## Cu₂TaNbO₆ (C2/m)
r²SCAN+U results
density: 6.01 g/cm³
energy above competing phases: 24 meV/atom

## GeNbOI2Cl2F (P1)
r²SCAN+D4 results
density: 4.02 g/cm³
energy above competing phases: 139 meV/atom

## CuPd₂O₃ (Cccm)
r²SCAN+rVV10 results
density: 7.65 g/cm³
energy above competing phases: 0 meV/atom
cohesive energy: 4.28 eV/atom

## Tl₃InNb₄O₈F₈ (P1)
r²SCAN+rVV10 results
density: 6.20 g/cm³
energy above competing phases: 14 meV/atom
cohesive energy: 5.50 eV/atom

## CuAl₃O₂N₂ (P-3m1)
r²SCAN+rVV10 results
density: 4.71 g/cm³
energy above competing phases: 174 meV/atom
cohesive energy: 5.76 eV/atom

## Cu₄Mn₁₃Al₁₁Te₃₂ (P-4)
DFT-r2SCAN results
density: 4.84 g/cm³
energy above competing phases: 27 meV/atom
cohesive energy: 3.34 eV/atom
states at Fermi level: 0.31 per eV per atom

## KHg4 (I4/mmm), no spin
DFT-r2SCAN results
density: 9.08 g/cm³
cohesive energy: 0.74 eV/atom
states at Fermi level: 0.419 per eV per atom

## CsGa5Te8 (I-4m2)
r²SCAN+rVV10 results
density: 5.38 g/cm³
energy above competing phases: 4 meV/atom
cohesive energy: 3.07 eV/atom

## tetradymite-type Sb₂Te₂Se (R-3m)
r²SCAN+rVV10 results
density: 6.15 g/cm³
energy above competing phases: -11 meV/atom
cohesive energy: 2.84 eV/atom

## Ag₂CuF₈ (P2₁/c)
DFT-r2SCAN results
density: 4.88 g/cm³
energy above competing phases: 44 meV/atom
cohesive energy: 2.87 eV/atom

## RuWN₂ (P6₃/mmc)
r²SCAN+rVV10 results
density: 13.01 g/cm³
energy above competing phases: 534 meV/atom
cohesive energy: 6.03 eV/atom
states at Fermi level: 0.44 per eV per atom

## Sr6Tl2Ga9Al6Ge31 (R3)
DFT-r2SCAN results
density: 5.28 g/cm³
energy above competing phases: 52 meV/atom
cohesive energy: 3.59 eV/atom
states at Fermi level: 0.21 per eV per atom

## ZrMo6S8 (P1)
DFT-r2SCAN results
density: 5.52 g/cm³
energy above competing phases: -23 meV/atom
cohesive energy: 5.18 eV/atom

## NbWReS₆ (P2₁/m)
DFT-r2SCAN results
density: 6.26 g/cm³
energy above competing phases: -59 meV/atom
cohesive energy: 5.40 eV/atom

## ZrBeSi (Pnma)
DFT-r2SCAN results
density: 4.96 g/cm³
cohesive energy: 5.40 eV/atom
states at Fermi level: 0.209 per eV per atom
experimental value: ZrBeSi (filled NiAs type, P63/mmc): density = 4.95 g/cm³ (X-ray diffraction)

## Cu8Co7AlO16 (R-3m)
r²SCAN+U results
density: 6.34 g/cm³
energy above competing phases: -2 meV/atom

## Nd2Zr3O9 (P-1)
HSEsol results
density: 6.60 g/cm³
energy above competing phases: 32 meV/atom

## Zn₂SnGeN₄ (I-42m)
r²SCAN+rVV10 results
density: 6.40 g/cm³
energy above competing phases: 24 meV/atom
cohesive energy: 3.99 eV/atom

## CsCu₃Se₃ (Pm-3n)
DFT-r2SCAN results
density: 5.85 g/cm³
energy above competing phases: -20 meV/atom
cohesive energy: 3.40 eV/atom
states at Fermi level: 0.66 per eV per atom

## La₃AgIn₂Se₈ (I-42d)
DFT-r2SCAN results
density: 5.81 g/cm³
energy above competing phases: 46 meV/atom
cohesive energy: 4.33 eV/atom

## TbB3O6 (C2/c)
DFT-r2SCAN results
density: 4.97 g/cm³
energy above competing phases: 26 meV/atom

## BaRu₃As₂ (P6/mmm), no spin
DFT-r2SCAN results
density: 8.91 g/cm³
cohesive energy: 4.77 eV/atom
states at Fermi level: 0.543 per eV per atom

## Ru₃IrHgSb₉Te₃ (R3)
DFT-r2SCAN results
density: 8.79 g/cm³
cohesive energy: 3.61 eV/atom

## BaSrAg₄ (P6/mmm)
DFT-r2SCAN results
density: 6.46 g/cm³
energy above competing phases: 5 meV/atom
cohesive energy: 2.83 eV/atom
states at Fermi level: 0.36 per eV per atom

## Au3ScO6 (C2/m)
DFT-r2SCAN results
density: 8.96 g/cm³
cohesive energy: 4.23 eV/atom

## In₇Se₂S₇ (P3m1)
r²SCAN+rVV10 results
density: 5.02 g/cm³
energy above competing phases: 36 meV/atom
cohesive energy: 3.54 eV/atom
states at Fermi level: 0.06 per eV per atom

## BiSbSe4 (C2/m)
r²SCAN+rVV10 results
density: 6.46 g/cm³
energy above competing phases: 14 meV/atom
cohesive energy: 2.98 eV/atom

## Zr5Al3 (P-3m1)
DFT-r2SCAN results
density: 5.50 g/cm³
energy above competing phases: 50 meV/atom
cohesive energy: 5.30 eV/atom
states at Fermi level: 0.76 per eV per atom
experimental value: Zr5Al3 (phase not stated): density = 5.392 g/cm³ (X-ray density)

## Y₂N (R-3m)
optB86b-vdW results
density: 5.16 g/cm³
energy above competing phases: 63 meV/atom
states at Fermi level: 0.70 per eV per atom

## Na5Cu3Ti4O12 (C2/m)
r²SCAN+U results
density: 4.18 g/cm³
energy above competing phases: 7 meV/atom

## AgCdSbSe₄ (I-4)
r²SCAN+rVV10 results
density: 5.73 g/cm³
energy above competing phases: 56 meV/atom
cohesive energy: 2.88 eV/atom

## BeCo₂O₄ (Imma)
DFT-r2SCAN results
density: 5.57 g/cm³
energy above competing phases: 70 meV/atom
cohesive energy: 5.25 eV/atom